Crystal & Space group & Method & Calculated E$_{g}$ [eV] \\
\hline
ZnYInGeN4 & C2 & mBJ & 2.38 \\